Q: What does r2SCAN with half a core hole give for an O atom (neighbours In at 2.11 Å (which has 6 O), In at 2.13 Å (6 O), In at 2.19 Å (6 O), In at 2.37 Å (6 O)) in amorphous In-Ga-Zn oxide (In:Ga:Zn = 3:1:1) (defect-free, quenched sample 3, 1 eV broadening, energy scale calibrated to ZnO's measured peak) (remark: such values missed their lab check; a learned potential made the glass)?
A: The oxygen K-edge XAS onset (0.25 Mb cross-section threshold) is 531.42 eV, the center of gravity of the O K-edge absorption from 528 to 548 eV is 538.58 eV, the energy of the 1st of 4 peaks in the oxygen K-edge X-ray absorption spectrum is 533.5 eV, the energy of the 2nd of 4 peaks in the O K-edge XANES is 537.4 eV, the O K-edge XANES peak position (peak 3 of 4) is 541.1 eV and the energy position of peak 4 of 4 in the O K-edge X-ray absorption near-edge structure is 545.6 eV.

Q: What does r2SCAN with a full core hole give for an O atom (neighbours Zn at 1.97 Å (which has 4 O), In at 2.17 Å (6 O), In at 2.17 Å (6 O), In at 2.22 Å (5 O)) in non-crystalline In-Zn oxide of metal composition In:Zn = 1:1 (defect-free, quenched sample 3, 1 eV broadening, energy scale calibrated to ZnO's measured peak) (remark: such values missed their lab check; a learned potential made the glass)?
A: The oxygen K-edge XAS onset (0.25 Mb cross-section threshold) is 531.77 eV, the center of gravity of the O K-edge absorption from 528 to 548 eV is 538.47 eV, the energy of the 1st of 2 peaks in the oxygen K-edge X-ray absorption spectrum is 533.9 eV and the energy of the 2nd of 2 peaks in the O K-edge XANES is 539.0 eV.

Task: estimate the LAK with a full core hole on r2SCAN geometries result for an O atom (neighbours Zn at 1.96 Å (which has 4 O), Zn at 1.98 Å (4 O), In at 2.19 Å (6 O), In at 2.22 Å (4 O); 2.51 Å from the defect) at an O vacancy (charge 0; the missing O was bonded to 2 In and 1 Zn; nearest metals In at 1.6 Å, In at 1.7 Å, Zn at 2.2 Å, Ga at 3.2 Å and Zn at 3.3 Å) in a-InGaZnO₄ (low density, 5.24 g/cc) (1 eV broadening, energy scale calibrated to ZnO's measured peak) (remark: such values missed their lab check; a learned potential made the glass).
Answer: oxygen K-edge XAS onset (0.25 Mb cross-section threshold) 531.66 eV, center of gravity of the O K-edge absorption from 528 to 548 eV 538.29 eV, energy of the 1st of 2 peaks in the oxygen K-edge X-ray absorption spectrum 533.3 eV and energy of the 2nd of 2 peaks in the O K-edge XANES 538.1 eV

Q: What does LAK with a full core hole on r2SCAN geometries give for an O atom (of a hydroxyl; neighbours In at 2.13 Å (which has 6 O), In at 2.13 Å (5 O); H at 0.982 Å; 0.98 Å from the defect) at interstitial H (charge +1; as a hydroxyl; nearest metals Ga at 2.4 Å, In at 2.7 Å, In at 2.8 Å, Ga at 3.1 Å and Ga at 3.3 Å) in non-crystalline In-Ga oxide of metal composition In:Ga = 1:1 (1 eV broadening, energy scale calibrated to ZnO's measured peak) (remark: such values missed their lab check; a learned potential made the glass)?
A: The oxygen K-edge XAS onset (0.25 Mb cross-section threshold) is 533.29 eV, the center of gravity of the O K-edge absorption from 528 to 548 eV is 539.31 eV, the energy of the 1st of 3 peaks in the oxygen K-edge X-ray absorption spectrum is 535.1 eV, the energy of the 2nd of 3 peaks in the O K-edge XANES is 537.7 eV and the O K-edge XANES peak position (peak 3 of 3) is 539.4 eV.

Task: estimate the LAK with a full core hole on r2SCAN geometries result for the mean spectrum of 8 random O atoms in amorphous In-Ga-Zn oxide (In:Ga:Zn = 2:1:1) (defect-free, quenched sample 2, 1 eV broadening, energy scale calibrated to ZnO's measured peak) (remark: such values missed their lab check; a learned potential made the glass).
Answer: oxygen K-edge XAS onset (0.25 Mb cross-section threshold) 531.73 eV, center of gravity of the O K-edge absorption from 528 to 548 eV 538.52 eV, energy of the 1st of 2 peaks in the oxygen K-edge X-ray absorption spectrum 533.8 eV and energy of the 2nd of 2 peaks in the O K-edge XANES 537.5 eV

Task: estimate the r2SCAN with half a core hole result for an O atom (neighbours Ga at 1.87 Å (which has 4 O), Zn at 1.90 Å (4 O), Zn at 1.95 Å (4 O), Zn at 2.21 Å (4 O)) in amorphous oxide with a metal composition of In:Ga:Zn = 1:3:6 (defect-free, quenched sample 3, 1 eV broadening, energy scale calibrated to ZnO's measured peak) (remark: such values missed their lab check; a learned potential made the glass).
Answer: oxygen K-edge XAS onset (0.25 Mb cross-section threshold) 532.93 eV, center of gravity of the O K-edge absorption from 528 to 548 eV 538.97 eV, energy of the 1st of 2 peaks in the oxygen K-edge X-ray absorption spectrum 534.8 eV and energy of the 2nd of 2 peaks in the O K-edge XANES 537.6 eV

Q: What does r2SCAN with a full core hole give for an O atom (neighbours Zn at 1.96 Å (which has 4 O), Zn at 2.02 Å (5 O), In at 2.13 Å (6 O), In at 2.16 Å (6 O)) in amorphous oxide with a metal composition of In:Ga:Zn = 5:1:3 (defect-free, quenched sample 2, 1 eV broadening, energy scale calibrated to ZnO's measured peak) (remark: such values missed their lab check; a learned potential made the glass)?
A: The oxygen K-edge XAS onset (0.25 Mb cross-section threshold) is 531.94 eV, the center of gravity of the O K-edge absorption from 528 to 548 eV is 538.44 eV, the energy of the 1st of 2 peaks in the oxygen K-edge X-ray absorption spectrum is 535.4 eV and the energy of the 2nd of 2 peaks in the O K-edge XANES is 537.5 eV.

Q: What does r2SCAN with half a core hole give for an O atom (neighbours Ga at 1.85 Å (which has 4 O), Ga at 1.86 Å (4 O), In at 2.30 Å (6 O); 2.38 Å from the defect) at an O vacancy (charge 0; the missing O was bonded to 1 In and 3 Ga; nearest metals Ga at 1.4 Å, Ga at 1.5 Å, Ga at 2.4 Å, In at 2.4 Å and Ga at 3.2 Å) in amorphous In-Ga-Zn oxide (In:Ga:Zn = 1:3:2) (1 eV broadening, energy scale calibrated to ZnO's measured peak) (remark: such values missed their lab check; a learned potential made the glass)?
A: The oxygen K-edge XAS onset (0.25 Mb cross-section threshold) is 532.32 eV, the center of gravity of the O K-edge absorption from 528 to 548 eV is 538.56 eV, the energy of the 1st of 3 peaks in the oxygen K-edge X-ray absorption spectrum is 535.8 eV, the energy of the 2nd of 3 peaks in the O K-edge XANES is 537.8 eV and the O K-edge XANES peak position (peak 3 of 3) is 545.1 eV.

Q: What does r2SCAN with a full core hole give for the mean spectrum of 8 random O atoms in amorphous oxide with a metal composition of In:Ga:Zn = 5:1:6 (defect-free, quenched sample 1, 1 eV broadening, energy scale calibrated to ZnO's measured peak) (remark: such values missed their lab check; a learned potential made the glass)?
A: The oxygen K-edge XAS onset (0.25 Mb cross-section threshold) is 531.84 eV, the center of gravity of the O K-edge absorption from 528 to 548 eV is 538.41 eV, the energy of the 1st of 2 peaks in the oxygen K-edge X-ray absorption spectrum is 534.3 eV and the energy of the 2nd of 2 peaks in the O K-edge XANES is 538.2 eV.

Q: What does r2SCAN with half a core hole give for an O atom (neighbours Ga at 1.91 Å (which has 4 O), Ga at 1.91 Å (4 O), Zn at 2.08 Å (4 O), In at 2.31 Å (5 O)) in amorphous oxide with a metal composition of In:Ga:Zn = 1:1:4 (defect-free, quenched sample 2, 1 eV broadening, energy scale calibrated to ZnO's measured peak) (remark: such values missed their lab check; a learned potential made the glass)?
A: The oxygen K-edge XAS onset (0.25 Mb cross-section threshold) is 532.75 eV, the center of gravity of the O K-edge absorption from 528 to 548 eV is 538.75 eV and the energy of the absorption maximum in the single-peaked O K-edge spectrum is 537.0 eV.

Q: What does r2SCAN with a full core hole give for an O atom (neighbours Zn at 1.93 Å (which has 4 O), Zn at 1.98 Å (4 O), Zn at 2.00 Å (4 O), In at 2.11 Å (5 O); 2.29 Å from the defect) at an O vacancy (charge +2; the missing O was bonded to 1 Ga and 3 Zn; nearest metals Ga at 1.8 Å, Zn at 2.0 Å, Zn at 2.2 Å, Zn at 2.7 Å and In at 3.6 Å) in amorphous oxide with a metal composition of In:Ga:Zn = 2:1:2 (1 eV broadening, energy scale calibrated to ZnO's measured peak) (remark: such values missed their lab check; a learned potential made the glass)?
A: The oxygen K-edge XAS onset (0.25 Mb cross-section threshold) is 532.01 eV, the center of gravity of the O K-edge absorption from 528 to 548 eV is 538.38 eV, the energy of the 1st of 2 peaks in the oxygen K-edge X-ray absorption spectrum is 533.9 eV and the energy of the 2nd of 2 peaks in the O K-edge XANES is 537.1 eV.

Task: estimate the r2SCAN with a full core hole result for an O atom (neighbours Zn at 1.97 Å (which has 4 O), Zn at 2.02 Å (4 O), In at 2.08 Å (5 O), Zn at 2.10 Å (5 O); 2.47 Å from the defect) at an O vacancy (charge +2; the missing O was bonded to 2 In and 2 Zn; nearest metals Zn at 2.1 Å, In at 2.4 Å, In at 2.5 Å, Zn at 2.5 Å and In at 3.2 Å) in amorphous oxide with a metal composition of In:Ga:Zn = 3:1:2 (1 eV broadening, energy scale calibrated to ZnO's measured peak) (remark: such values missed their lab check; a learned potential made the glass).
Answer: oxygen K-edge XAS onset (0.25 Mb cross-section threshold) 531.52 eV, center of gravity of the O K-edge absorption from 528 to 548 eV 538.73 eV, energy of the 1st of 3 peaks in the oxygen K-edge X-ray absorption spectrum 533.9 eV, energy of the 2nd of 3 peaks in the O K-edge XANES 538.2 eV and O K-edge XANES peak position (peak 3 of 3) 544.6 eV

Task: estimate the r2SCAN with a full core hole result for the O atom (of those within 4 Å) whose 1s level changes most at an O vacancy (charge +2) in amorphous In-Ga-Zn oxide (In:Ga:Zn = 4:1:1) (remark: such values missed their lab check; a learned potential made the glass; some sites include a lasting rearrangement of the glass).
Answer: average oxygen K-edge X-ray absorption threshold of 16 sites, taken where the cross section reaches 0.25 Mb with 1 eV broadening and calibration against the measured peak of ZnO 531.44 eV, minimum O K-edge absorption onset over 16 sites (cross-section threshold 0.25 Mb, 1 eV broadening, calibrated to the measured ZnO peak) 530.23 eV, O K-edge XAS leading-edge position at a cross section of 0.25 Mb, maximum over 16 absorbing sites, with 1 eV broadening and energies calibrated to the measured ZnO peak 532.31 eV, standard deviation (1σ) of the O K-edge absorption onset over 16 sites 0.56 eV, O K-edge XANES onset at 0.25 Mb (mean of the 3 sites with 2 In and 1 Ga nearest neighbours, broadened by 1 eV, energy scale aligned to the measured ZnO peak) 531.78 eV and mean O K-edge absorption onset over the 3 sites bonded to 2 In, 1 Ga and 1 Zn (cross-section threshold 0.25 Mb, 1 eV broadening, calibrated to the measured ZnO peak) 531.46 eV

Q: What does LAK with a full core hole on r2SCAN geometries give for an O atom (neighbours Zn at 1.90 Å (which has 5 O), In at 2.04 Å (5 O), In at 2.09 Å (6 O)) in amorphous In-Ga-Zn oxide (In:Ga:Zn = 1:1:2) (defect-free, quenched sample 1, rearranged to a lower form, 1 eV broadening, energy scale calibrated to ZnO's measured peak) (remark: such values missed their lab check; a learned potential made the glass)?
A: The oxygen K-edge XAS onset (0.25 Mb cross-section threshold) is 531.20 eV, the center of gravity of the O K-edge absorption from 528 to 548 eV is 538.48 eV, the energy of the 1st of 4 peaks in the oxygen K-edge X-ray absorption spectrum is 533.2 eV, the energy of the 2nd of 4 peaks in the O K-edge XANES is 537.9 eV, the O K-edge XANES peak position (peak 3 of 4) is 542.7 eV and the energy position of peak 4 of 4 in the O K-edge X-ray absorption near-edge structure is 544.6 eV.

Task: estimate the r2SCAN with half a core hole result for an O atom (neighbours Ga at 1.82 Å (which has 4 O), Ga at 1.96 Å (6 O), Zn at 1.97 Å (5 O)) in amorphous oxide with a metal composition of In:Ga:Zn = 1:2:1 (defect-free, quenched sample 3, 1 eV broadening, energy scale calibrated to ZnO's measured peak) (remark: such values missed their lab check; a learned potential made the glass).
Answer: oxygen K-edge XAS onset (0.25 Mb cross-section threshold) 532.61 eV, center of gravity of the O K-edge absorption from 528 to 548 eV 539.07 eV, energy of the 1st of 3 peaks in the oxygen K-edge X-ray absorption spectrum 535.4 eV, energy of the 2nd of 3 peaks in the O K-edge XANES 538.0 eV and O K-edge XANES peak position (peak 3 of 3) 542.9 eV

Task: estimate the LAK with a full core hole on r2SCAN geometries result for the mean spectrum of 32 random O atoms in non-crystalline In-Ga oxide of metal composition In:Ga = 3:1 (defect-free, 1 eV broadening, energy scale calibrated to ZnO's measured peak) (remark: such values missed their lab check; a learned potential made the glass).
Answer: oxygen K-edge XAS onset (0.25 Mb cross-section threshold) 531.75 eV, center of gravity of the O K-edge absorption from 528 to 548 eV 538.32 eV, energy of the 1st of 2 peaks in the oxygen K-edge X-ray absorption spectrum 533.7 eV and energy of the 2nd of 2 peaks in the O K-edge XANES 537.8 eV